DFT (LDA) gives antipolar orthorhombic (Pbca) HfO2 doped with 6.25 cat.% Ba, charge-compensated by oxygen vacancies on 3.12% of the O sites (polar-phase (001) in-plane lattice, ε∥ = 0%, this phase in its lowest-energy epitaxial orientation, single quasirandom Hf30Ba2O62 supercell) (remark: not checked against measurements) a short lattice constant of the pseudocubic cell of 4.973 Å, an intermediate pseudo-cubic cell parameter of 5.050 Å and a largest pseudocubic lattice parameter of 5.226 Å.